A (0001) slab of Zr3ON [R-3, no. 148] was studied in DFT (r2SCAN), where its fluorine adsorption energy calculated with the r²SCAN functional equals -2.932 eV.